Computed values

## Ba-substituted polar orthorhombic ZrO₂ with Ba on 3.12% of cation sites and 1.56% of the O sites vacant to compensate it, εxx = εyy = -2% referred to the polar phase's (001) plane, this phase's own lowest-energy orientation, one SQS realization, Zr₃₁BaO₆₃
r2SCAN+rVV10 results
mean Bader charge of Ba: 1.53 e
mean Bader charge of Zr: 2.68 e
mean Bader charge of O: -1.34 e

## Ba-substituted polar orthorhombic HfO₂ with Ba on 3.12% of cation sites and 1.56% of the O sites vacant to compensate it, (111)-oriented film at 0% biaxial strain, single Hf₃₁BaO₆₃ special quasirandom structure
r2SCAN+rVV10 results
mean Bader charge of Ba: 1.53 e
mean Bader charge of Hf: 2.73 e
mean Bader charge of O: -1.37 e